Computed values

r2SCAN predicts that PdPtIn3Ga (space group No. 67) ((1+1) SL) has a mean separation ⟨d⟩ between palladium and its 8 closest neighbors of 2.731 Å.